Simulation summary

r2SCAN predicts that KY2F7 (Cmmm) (remark: doubtful) has a hole effective mass mh* harmonically averaged over directions of 1.962 mₑ.